Simulation summary

With RPBE + transition-state theory with r2SCAN vibrations, we obtain for the Mo monovacancy on the mixed Mo–Si termination of C11b MoSi2(110) (unreconstructed surface) (remark: the same calculation in r2SCAN missed its lab check on pure metals' adatoms; a lower path may exist; uses lower magnetic states in which it wasn't relaxed; this ideal face wouldn't be stable in equilibrium) a log10 of the in-plane defect diffusivity perpendicular to [-110] in cm²/s at 300 °C of -21.3.